DFT results

We ran PBEsol on r2SCAN geometries on the Cr_{Hf} defect in hafnium mononitride (HfN) [Fm-3m, cubic] and found that its Cr site moment, m(Cr) is 2.12 μ_B.